Simulation summary

When GdAsO4 in I41/amd is calculated with DFT-HSE06, the net magnetization is 1.17 Bohr magnetons per atom.